First-principles data

orthorhombic barium strontium calcium telluride (BaSr2CaTe4) (space group Cmmm)
functional: HSE06
average distance from Sr to its 6 nearest neighbors: 3.354 Å